Within r²SCAN, the Be-B pair (Be_Si–B_C) in 4H-SiC (in its lowest form at each charge) (remark: not checked against measurements) is found to have a relaxation volume for q = -1, EF at the VBM of 4.1 Å^3, a trace of the relaxation volume tensor for q = -1, EF at the CBM of 3.8 Å^3, a dΔE_f/dε for (001) in-plane biaxial strain (positive in tension), q = -1, εF = 0 at the VBM of -43 meV/%, a strain sensitivity of the defect formation energy under [100] uniaxial tensile stress, signed minimum over orientations (q = -1, Fermi level at VBM) of -65 meV/% and a max. dE_f/dε over orientations (uniaxial stress ∥ [100], tensile ε > 0, q = -1, EF = E_VBM) of 6 meV/%.

Within HSE06-D3(BJ)//r2SCAN+rVV10, the etch step (*Ge)(*GeH)2Ge• + CH2F2(g) → (*Ge)(*GeH)2GeF + CH2F(g) (the dangling bond taking F from CH2F2) on H-terminated Ge(110) (one H per surface Ge atom) (1.36 nm² cell) (remark: not checked against measurements) is found to have a reactant adsorption energy (negative if bound) of -0.17 eV, an energy of reaction for infinitely separated reactants and products of 0.41 eV, a ΔE (separated reactants → adsorbed products) of 0.28 eV and an E_des of the gaseous product of 0.13 eV.

Within HSE06, Co substituting for Hf in HfZrO4 (Pc, No. 7) (polar orthorhombic phase, Hf and Zr in alternate (001) planes, charge -2, spin 3/2, about C1 symmetry, nucleus: Hf with 7 O at 2.04 to 2.30 Å, 3.71 Å from the atom with the most spin) (remark: hardly checked against measurements for such a metal; the isotropic part lacks core polarization) is found to have a smallest-magnitude principal value of the ¹⁷⁷Hf hyperfine tensor of 0.67 MHz, an intermediate-magnitude principal value of the ¹⁷⁷Hf hyperfine tensor of 0.74 MHz and a ¹⁷⁷Hf HFC principal value Aii (greatest in magnitude) of 1.03 MHz.

Within PBEsol, an anatase TiO2 supercell of 16 formula units with 1 Ti replaced by B and 1 H added interstitially (lowest arrangement found, stress-free, space group P1, the ideal anatase cell's axes a ≤ b) (remark: the same calculation in r2SCAN+rVV10 missed its lab check) is found to have a soft-mode frequency ωs in the a direction of 249 cm^-1, an ω_soft (E ∥ b) of 219 cm^-1, a frequency of the soft mode polarized along c of 321 cm^-1, a fraction of the a-axis ionic permittivity due to the soft mode of 0.29, a fractional soft-mode contribution to ε_ion along b of 0.16 and a soft-mode fraction of the ionic dielectric constant along c of 0.12.

Within PBE0-D3(BJ)//ωB97X-D3(BJ), the gas-phase reaction Hf(N(CH3)2)3Cp + HOSiH2OSiH2OH → Hf(OSiH2OSiH2OH)(N(CH3)2)2Cp + HN(CH3)2 (path: direct proton transfer from the second OH; second reactant: a molecular model of a pair of neighbouring silanols; surface modeled: silica) (remark: not checked against measurements) is found to have an enthalpy of the singlet transition state relative to the separated reactants at 298 K of -56.6 kJ/mol.

The reaction H2Se(g) → SeH* + H* (dissociative adsorption; SeH goes to the In atom and H to the P atom) at the two atoms of one dimer (bare In and bare P) on adsorbate-free InP(001)-2×4 with mixed dimers (2.77 nm² cell) was studied in transition-state theory on HSE06-D3(BJ)//r2SCAN+rVV10 (remark: r2SCAN+rVV10 missed its lab check on barriers), where its base-10 logarithm of the forward reaction rate (s⁻¹ per vacant site) for the gaseous reactant at 1 Torr and 550 °C equals 4.6, its base-10 logarithm of the forward reaction rate (s⁻¹ per vacant site) for the gaseous reactant at 1 Torr and 700 °C equals 4.3, its log10 of the rate constant (s⁻¹) for reaction from the adsorbed state at 400 °C equals 10.3, its log10 of the rate constant (s⁻¹) for reaction from the adsorbed state at 550 °C equals 10.6 and its log10 of the rate constant (s⁻¹) for reaction from the adsorbed state at 700 °C equals 10.7.

Within r2SCAN+rVV10, the band of the symmetric N-H stretch of weakly hydrogen-bonded NH2 bonded to Si (one mode per cell) at the reacting site after the step Ru(chd)(CO)3 → Ru(chd)(CO)2* + CO (chd = 1,3-cyclohexadiene) on β-Si3N4(0001) with 6.0 NH2 and 6.0 NH per nm² (1.5 nm² cell) (remark: such values missed their lab check in r2SCAN+rVV10; the product may have lower forms) is found to have a ν̃_harm of 3522 cm^-1 and a harmonic wavenumber with deuterium substituted for hydrogen of 2546 cm^-1.

Within r²SCAN, an interstitial metal atom, Pd, in a-SiN:H with hydrogen concentration of 20 at.% (charge +2, mean over cells' lowest sites) (remark: this method missed its lab check; the glass is a bond-switching model; the guest binds to a flaw of the glass in some cells) is found to have a shortest interatomic distance from Pd of 1.88 Å.

Within PBEsol, the band of the W-O stretch of O bonded to Hf and two W (one mode per cell) at the reacting site after the step HfCl4 → HfCl3* + Cl* on W(110) covered by half a monolayer of O in 3-fold hollow sites with (2×1) periodicity (1.1 nm² cell) (remark: the product may have lower forms) is found to have a mean length of the bonds involved in the stretch of 2.151 Å.

Within r2SCAN molecular dynamics, one impact of a neutral 25 eV He atom on fluorinated monoclinic HfO2(-111) surface with 18.3 F atoms per nm² (incident along the normal, aimed at a point 0.1 Å from the highest Hf atom, on a line that passes 0.54 Å from F 1.8 Å above the top and 0.10 Å from Hf at the top, slab at 0 K, depths below the host's highest atom, negative above it) (remark: one trajectory, not a mean) is found to have a ΔPE at 0.4 fs of 0.01 eV, a ΔPE at 2.2 fs of 0.10 eV, a ΔPE at 4.1 fs of 1.39 eV, a ΔPE at 6.2 fs of 10.87 eV, a ΔPE at 7.2 fs of 14.40 eV and a ΔPE at 9.4 fs of 4.15 eV.

Ge-doped AlSb (F-43m, 6.25% of Al sites substituted, 1.1×10²¹ cm⁻³) (periodic array of neutral dopants, at the undoped r2SCAN+rVV10 lattice, no spin-orbit coupling) was studied in r²SCAN (remark: not checked against measurements), where its undoped-host L-valley offset EL − Ec equals 0.229 eV and its energy of the Γ valley above the CBM (undoped) equals 0.626 eV.

Within PW6B95-D3(BJ)//ωB97X-D3(BJ), the gas-phase reaction of Ti(CH3)Cl3 with HN(CH3)2 to form Ti(N(CH3)2)(CH3)Cl2 by proton transfer and HCl elimination (remark: the same calculation in ωB97M-V missed its lab check on activation energies) is found to have an enthalpy of the singlet transition state relative to the separated reactants at 298 K of 55.0 kJ/mol.

Al on Si's site near the interface of SiO2 on Si0.75Ge0.25(001) strained to Si (1.3 Å into the amorphous SiO2 from interface 1, at a site bonded to 4 O) was studied in HSE06 (remark: one site in one model), where its total spin magnetic moment (q = -1) equals 0.00 Bohr magnetons, its length of the shortest bond formed by the Al atom, with O, charge state -1 equals 1.725 Å and its IAO charge of the Al atom, charge state -1 equals 1.38 e.

Within HSE06, Mn substituting for Ga in zincblende GaAs (charge -1, spin 5/2, about Td symmetry, nucleus: As with 3 Ga at 2.42 Å and 1 Mn at 2.51 Å, 2.51 Å from the atom with the most spin, mean of 4 alike) (remark: the isotropic part lacks core polarization; in a test radical the isotropic part was over 25% off the all-electron value) is found to have an isotropic part of the ⁷⁵As hyperfine interaction of 2.75 MHz and a ⁷⁵As dipolar hyperfine coupling A_dip (A∥ = A_iso + 2A_dip) of -1.10 MHz.

Within rev-vdW-DF2 on r2SCAN+rVV10 geometries, one Ir atom on free-standing monolayer h-BN with a four-atom hole (one N and its three neighbours) whose 6 rim atoms each carry one H (remark: the same calculation in r2SCAN+rVV10 missed its lab check) is found to have an energy at the top of the pass-through barrier, relative to the atom far from the sheet of -1.18 eV and a ΔETS for passing through the sheet (ref. adatom on pristine sheet) of -0.18 eV.

Sc–O bond cleavage in ScCl2(H2O)-OSc(OH)2(H2O) (a cluster model of Sc2O3) by HF in aqueous solution (3 further explicit waters, etchant at 1 mol/L, a path on which the metal first binds the new group) was studied in ωB97M-V/SMD//B3LYP-D4 (remark: this method missed its lab check; the metal has fewer neighbors than in many solids, so may react far more easily than its film; the metal may hold too few waters; ωB97M-V's barriers on metals are below measured ones; forms with a further bridge, which can be much lower, were left out), where its gas-phase electronic component of the free-energy barrier at 25 °C equals -47.7 kJ/mol, its continuum solvation contribution to ΔG‡ at 25 °C equals 106.4 kJ/mol, its ΔZPVE term in ΔG‡ (25 °C) equals -2.9 kJ/mol, its thermal enthalpy term in the activation free energy at 25 °C equals -2.2 kJ/mol and its entropic barrier −TΔS‡ at 25 °C equals 3.7 kJ/mol.

Within r2SCAN on HSE06 geometries, the H-H pair (H_i–H_i) in rutile (TiO2) (charge 0, spin 1, about C1 symmetry, nucleus: Ti with 6 O at 1.99 to 2.04 Å, 7.49 Å from the atom with the most spin) (remark: hardly checked against measurements for such a metal; the orbital term is left out, and may be large; in a test radical the isotropic part was over 25% off the all-electron value) is found to have an A_dip(⁴⁷Ti) (A∥ = A_iso + 2A_dip) of 4.05 MHz.

the reaction in water of the OH⁻ anion with the silicon nitride model compound SiF3-NHSiH3 to break the Si–N bond (6 further explicit waters, etchant at 1 mol/L, associative path) was studied in LC-ωPBE-D3(BJ)/SMD//B3LYP-D4 (remark: this method missed its lab check), where its Gibbs energy change ΔG for forming the prereaction complex from the separated reactants at 25 °C equals 14.0 kJ/mol, its free energy of TS1 (Si–O formation with H transfer) relative to the isolated reactants at 25 °C equals 32.7 kJ/mol, its relative Gibbs energy of intermediate 1 (adduct, 25 °C, separated reactants = 0) equals -73.5 kJ/mol, its Gibbs free energy of TS2 (Si–O bond formation) relative to the separated reactants at 25 °C equals -21.4 kJ/mol, its relative Gibbs energy of the adduct INT2 (25 °C, separated reactants as zero) equals -29.8 kJ/mol and its ΔG‡ of TS3 (step with 2 H transfers) with respect to the separated reactants at 25 °C equals -20.1 kJ/mol.

Os substituting for Ga in InGaZnO4 (P2/m, No. 10) (Ga and Zn ordered in rows, charge 0, spin 3/2, about Cs symmetry, nucleus: Zn with 4 O at 1.96 to 2.01 Å, 3.54 Å from the atom with the most spin, mean of 2 alike) was studied in HSE06, where its spin-up minus spin-down electron count in the atom's Voronoi cell equals 0.008 electrons, its Ns↑ − Ns↓ in the atom's PAW sphere equals 0.002 electrons, its integrated p spin density inside the atomic PAW sphere equals 0.002 electrons and its d contribution to the site's PAW-sphere spin magnetisation equals 0.002 electrons.

neodymium-doped ZrO2 in the polar Pca2_1 phase, Nd on 6.25% of cation sites with compensating V_O on 1.56% of O sites ((111) film at +2% biaxial strain, one quasi-random Zr30Nd2O63 cell) was studied in r²SCAN (remark: not checked against measurements; 4f levels left out), where its computed E_gap (counting any defect levels) equals 3.9 eV.

Within r²SCAN, an O atom (bonded to 2 In and 2 Zn at 1.89 to 2.18 Å) in amorphous indium zinc oxide with an atomic In:Zn ratio of 2:1 (defect-free, quenched sample 5) (remark: such values missed their lab check; a learned potential made the glass; the sign means little, as η is near 1) is found to have a C_Q(¹⁷O) of 1.80 MHz and a quadrupolar asymmetry of 0.96.

Within CCSD(T)//ωB97X-D3(BJ), ion-pair production in the gas phase (e + Mn(NH2)(CO)3 → CO⁺ + Mn(NH2)(CO)2⁻ + e) (remark: not checked against measurements; some of this molecule's thresholds have a large triples correction; a ground state's spin is unsure) is found to have a reaction threshold energy from thermochemistry at 0 K of 14.30 eV.

an isolated Ni atom adsorbed on the basal plane of single-layer 1T-PtSe2 (unreacted with the surface) was studied in PBEsol (remark: the same calculation in r2SCAN+rVV10 missed its lab check), where its binding energy relative to the free atom (positive = bound) equals 3.57 eV.

Within r2SCAN-D4/SMD//B3LYP-D4, Si–O bond cleavage in Si(OSiH3)(OH)2-OSiH3 (a cluster model of SiO2) by H3PO4 in aqueous solution (6 further explicit waters, etchant at 1 mol/L, an alternative to the lowest path found, associative path) (remark: this method missed its lab check) is found to have a ΔG‡ at 25 °C (maximum rise in G from the reactants or any prior minimum) of 62.5 kJ/mol.

Zn substituting for Ti in TiTaN2 (I4_1/amd, No. 141) (an ordered alloy) was studied in PBEsol on r2SCAN geometries (remark: not checked against measurements), where its dissolution energy of Zn with elemental bulk Zn and Ti as reference states equals 3.78 eV.

Br at the Cu/β-Si3N4 coincidence phase boundary, (111) plane of Cu against (0001) plane of β-Si3N4 (substituting for Cu 0.9 Å from the interface plane, one solute atom per 0.50 nm², matched at 9:1 surface cells, rotated by 0°, Si3N4 strained by -0.3% and -0.3%) was studied in r²SCAN (remark: not checked against measurements; an idealized interface, with no sites tried inside the Si3N4), where its impurity segregation energy with respect to the substitutional position in bulk Cu (negative = attractive) equals -0.73 eV.

Interstitial Cl in TiSi2 (Cmcm, No. 63) (most stable site, Cl next to 4 Si and 3 Ti, host Si displaced off the lattice sites, Cl taken from Cl2 gas) was studied in PBEsol on rescaled r2SCAN geometries (remark: not checked against measurements), where its solution energy E_sol excluding zero-point energy equals 5.60 eV and its ZPE-corrected solution energy (ZPE from r2SCAN) equals 5.66 eV.

an O vacancy with added 2 F near the interface of orthorhombic HfO2(100) on amorphous SiO2 (0.3 Å into the orthorhombic HfO2 from interface 1) was studied in HISS (remark: one site in one model; not checked against measurements), where its binding energy of 2 F relative to free atoms (positive = bound), in charge state +2 before and after equals 5.90 eV, its binding energy of 2 F relative to free atoms (positive = bound), in charge state 0 before and after equals 10.76 eV, its binding energy (positive if bound) relative to 2 free F atoms (Fermi level at the VBM of orthorhombic HfO2) equals 5.90 eV, its binding energy (positive if bound) relative to 2 free F atoms (Fermi level at mid-gap of orthorhombic HfO2) equals 8.76 eV and its binding energy (positive if bound) relative to 2 free F atoms (Fermi level at the CBM of orthorhombic HfO2) equals 8.55 eV.

Ni substituting for Zn in MgZnSe2 (P-4m2, No. 115) (an ordered alloy) was studied in HSE06 (remark: this method missed its lab check), where its most positive stable charge state equals 0.00 e and its lower limit of the stable charge states equals -1 e.

Within r2SCAN on HSE06 geometries, the C-Be pair (C_i–Be_C) in C (Fd-3m, No. 227) (charge -1, spin 1/2, about C1 symmetry, nucleus: C with 4 C at 1.48 to 1.56 Å, 2.05 Å from the atom with the most spin) (remark: this charge is never the stable one) is found to have a spin-up minus spin-down electron count in the atom's Voronoi cell of 0.034 electrons.

Within RPBE//rev-vdW-DF2, the dissociation of adsorbed NH3 into adsorbed NH2 and H on CO-precovered Ru(0001) (9.8 CO per nm²) (1.02 nm² cell) (remark: any barrier to entering the layer is left out) is found to have an apparent activation energy relative to the gas-phase reactant of 1.03 eV.

The band of the Si-O stretch of O bonded to Hf and Si (mixed with the rock of CH3 bonded to C; one mode per cell) at the reacting site after the step O-HfCl3* + iPrOH → O-HfCl2(OiPr)* + HCl (earlier: HfCl4 binds at O-H and loses Cl as HCl) on alpha-cristobalite SiO2 (101) surface carrying 4.9 × 10¹⁴ single silanols/cm² (1.6 nm² cell) was studied in r2SCAN+rVV10 (remark: not checked against measurements; the product may have lower forms), where its IIR per cell (E ⊥ surface) equals 99 km/mol.